At the DFT (PBEsol) level, a sheet of GaSe (+2.25% biaxial strain in its plane) shows a lowest optical-branch frequency at the BZ center (negative for an imaginary mode) of 55.02 1/cm.